alpha-Ga2O3 (No. 167), Ce_Ga; DD-RSH-CAM; shortest Ce–O bond length, q = +2 2.08 Å; off-center distance of the Ce dopant, charge state +2 0.30 Å; shortest Ce–O bond length, q = +1 2.09 Å; off-center distance of the Ce dopant, charge state +1 0.29 Å; shortest Ce–O bond length, q = 0 2.17 Å; off-center distance of the Ce dopant, charge state 0 0.43 Å
cubic Sc2O3, Ce_Sc, on the 8a site with 6 O neighbours at a mean 2.12 Å; DD-RSH-CAM; shortest Ce–O bond length, q = +1 2.20 Å; off-center distance of the Ce dopant, charge state +1 0.00 Å; shortest Ce–O bond length, q = 0 2.32 Å; off-center distance of the Ce dopant, charge state 0 0.00 Å